First-principles data

Compound, Symmetry, Case, Method, Remark, Result
cubic Bi₃Y₄, I4̄3d, "neutral native Bi interstitial (Biᵢ), 28-atom cell, Y-rich", HSE06, doubtful: it includes the strain energy of another functional's geometry, defect formation energy 4.99 eV
tetragonal In₄MgCa₃, P4/mmm, "(110)-oriented surface, 13.1 Å film", r2SCAN, -, mean distance to the nearest neighbour 3.186 Å; shortest distance between two atoms 3.009 Å
tetragonal NiY₂N₂, I4/mmm, "(001)-oriented surface, 11.9 Å film", PBEsol+DMFT, -, largest lasting moment of a d shell in the paramagnet 0.016 μB; largest instantaneous moment of a d shell 0.870 μB
rhombohedral WAl₃Sc₃O₁₂, R3, "neutral Al vacancy (V_{Al}), 38-atom cell", GAM, -, net spin moment of the cell 1 μB; largest spin moment on one atom 0.663 μB
hexagonal ordered YTe₀.₅S₀.₅, P6₃/mmc, "N at the S position (N_{S}), 1 in 8", HSE06, -, density of states within about 0.4 eV of the Fermi level 0.241 states/eV per atom
monoclinic Al₅Cu₃Ir₂, C2/m, "Ag at the Cu position (Ag_{Cu}) (10-fold site), 1 in 12", HSE06, -, substitution energy 0.54 eV
rhombohedral Ga₄In₂P₅As, R3, "N at the P position (N_{P}) (next to 4 Ga), 1 in 10", PBEsol, -, substitution energy 1.26 eV
tetragonal Ga₂MoNb₂, P4/mbm, "(101)-oriented surface, 6.2 Å film", HISS, -, work function 3.87 eV
BeTe, F-43m, "Cr substituting for Be, 1 in 27", PBEsol, -, net spin moment of the cell 4 μB; largest spin moment on one atom 3.529 μB
tetragonal RhRu₄Sc₅, P4/mmm, -, HSE06, -, density of states within about 0.2 eV of the Fermi level 0.447 states/eV per atom
monoclinic VNb₃N₅, Cm, -, PET-MAD-S 1.6 (machine-learned potential), -, shear modulus (Hill average) 132.6 GPa; Young's modulus (Hill average) 332.3 GPa; highest zone-centre vibration of the computed cell 662.6 cm⁻¹; energy of mixing from Nb4N5 and V4N5 in the I4/m structure 16.62 meV/atom; Poisson's ratio (Hill average) 0.253; longitudinal speed of sound in a polycrystal 7.665 km/s
Pd7InGe2, I4/mmm, "(100) surface, 4.0 Å film", PBEsol, -, density of states within about 0.2 eV of the Fermi level 0.548 states/eV per atom
trigonal ordered Sc₀.₃₇₅In₀.₂₅Al₀.₃₇₅N, P3m1, "neutral In vacancy (V_{In}) (site 2 of 2), 48-atom cell", v2-sregTM, -, net spin moment of the cell 2.999 μB; largest spin moment on one atom 0.603 μB
tetragonal Ir₂LaMg₄, P4₂/mnm, "(001)-oriented surface, 10.0 Å film", PBEsol, -, density of states within about 0.2 eV of the Fermi level 0.466 states/eV per atom
orthorhombic Ga₂PdY, Cmcm, "(010)-oriented surface, 10.0 Å film", PBEsol, -, work function 3.39 eV
orthorhombic AgPSe, Pnma, "(100)-oriented surface, 6.1 Å film", MS-PBEl, -, work function 4.38 eV
L12 TiIr3, Pm-3m, "(111) surface, 4.4 Å film", LDA, doubtful: it includes the strain energy of another functional's geometry, surface energy 2.83 J/m2
Sc2HfIr2, P-3m1, "(11-20) surface, 6.7 Å film", PBEsol, -, work function 3.86 eV
MgLaInSiO6, I-4, -, PBEsol, -, mean electron mass 0.43 m_e
tetragonal Hf₄CN, I4₁md, -, r2SCAN, -, lattice constant a 7.587 Å; lattice constant c 6.595 Å; density 12.95 g/cm³; mean distance to the nearest neighbour 2.243 Å; shortest distance between two atoms 2.228 Å
Hf₄Se, -, "film with its surfaces parallel to the (100) planes, about 8 Å thick, with Ti for the outermost Hf", r2SCAN, -, density of states within about 0.2 eV of the Fermi level 0.812 states/eV per atom; spin polarisation near the Fermi level 0.99 %
monoclinic KCNSe, P2₁/c, "(010)-oriented surface, 7.5 Å film", HSE06, -, ionization energy 6.11 eV
tetragonal MnLiSb, P4/nmm, -, LDA+U, -, largest spin moment on one atom 4.373 μB
rhombohedral In₄CdP₄Se, R3m, "(112̄0)-oriented surface, 4.2 Å film", PBEsol, -, ionization energy 5.42 eV